compound	symmetry	case	theory	remark	result
In2GaAl2Sb5	I-4m2	(100) surface, 8.9 Å film	HSE06	-	electron affinity 3.77 eV
monoclinic Ga5Al3As7Sb	No. 6	-	HSE03	-	theoretical largest energy gap near the Fermi level 0.949 eV; theoretical HOMO-LUMO energy gap ΔEHL 0.949 eV
hexagonal In3As2Sb	No. 186	neutral point defect v(Sb), 36-site supercell	BEEF-vdW	doubtful: the moment doesn't fit the electron count, so bands are partly filled on this k-mesh	theoretical HOMO-LUMO energy gap ΔEHL 0.000 eV
tetragonal Pd4Cd5	No. 139	-	r2SCAN	-	ρ_calc 10.40 g/cm^3; average nearest-neighbor distance ⟨dNN⟩ 2.848 Å; lattice parameter a 8.862 Å; c-axis length 4.017 Å; average distance from Cd to its 12 nearest neighbors 2.931 Å
orthorhombic SrPd2SnAs	No. 67	point defect Si(As), 1 in every 6 substituted	PBEsol	-	electronic density of states near the Fermi level (within about 0.4 eV) 0.492 states/eV per atom
Mg3InAlO6	R3m	-	r2SCAN	-	lattice parameter a 3.279 Å; c-axis length 40.39 Å
cubic Ti3Zn2O(001) surface	No. 213	5.1 Å thick	PBEsol	-	workfunction 3.74 eV
tetragonal Sr2CuGe2O7(100) surface	No. 113	4.1 Å thick	r²SCAN+D3(BJ)	-	surface energy σ 1.03 J/m^2
trigonal Ta2NbWS8	No. 156	point defect Cl(S) (site 4 of 8), 1 in every 32 substituted	r²SCAN+rVV10	-	substitutional energy -0.81 eV
cubic Ba2UZnO6	No. 225	vanadium substitutional on uranium, 1 in every 4 substituted	r2SCAN	-	max. atomic spin moment ms 0.042 μB
tetragonal Nb3Si2	No. 127	point defect Pb(Si), 1 in every 12 substituted	PET-MAD-S 1.6 (machine-learned potential)	-	substitutional energy 3.37 eV
L21 HfCu2Al	-	neutral point defect Cu(Al), 32-atom cell, μi = μi(pure element)	PET-OMat-S (machine-learned potential)	-	defect formation energy 0.59 eV
tetragonal Ir2NiO6(001) surface	No. 136	18.5 Å thick	LDA	-	workfunction 6.15 eV
InSnVBr6	P312	Tl substituting for In, 1 in 6	LDA	-	M_tot per cell 12 μB; max. atomic spin moment ms 2.418 μB
rhombohedral Mg2ScSbO6	No. 146	neutral point defect Sb(Mg) (site 2 of 2), 40-atom cell, μi = μi(pure element)	r2SCAN	-	defect formation energy 7.85 eV
orthorhombic Ti2V10CrMo3	No. 47	-	HSE06	-	V/N 13.7 Å3/atom
orthorhombic cerium monosilicide(010) surface	No. 62	3.8 Å thick	PBEsol	-	net magnetic moment μ 0.50 μB per atom
SrNiZnGe2	F222	-	PBEsol	-	B0 81 GPa
fluorite-type radium difluoride(110) surface	-	11.2 Å thick	PBEsol	-	ionization potential 6.19 eV
orthorhombic molybdenum diarsenide	No. 36	neutral point defect v(As) (4-fold site), As-rich case, periodic cell with 36 atoms	MACE-MPA-0 (machine-learned potential)	-	defect formation energy 2.10 eV
δ′-dititanium nitride	-	point defect Nb(Ti), 12.5% Nb substitution	LAK	doubtful: the cell isn't fully relaxed	electronic density of states near the Fermi level (within about 0.4 eV) 0.525 states/eV per atom
westerveldite (iron monoarsenide)	-	(001) surface plane, 5.9 Å thick	MACE-MPA-0 (machine-learned potential)	not the ground state	surface energy σ 1.38 J/m^2
monoclinic CdZn5S4Se2	No. 6	neutral point defect S(Se) (site 1 of 2), 24-atom cell, μi = μi(pure element)	r2SCAN	-	defect formation energy -0.20 eV
Ba3CaZn4Sn4	C2/m	-	PBEsol	-	formation energy from the elements -0.53 eV/atom